First-principles data

With DFT-r2SCAN, we obtain for orthorhombic Rh5FeSc2 (Pbam, #55) a formation energy of -0.63 eV per atom.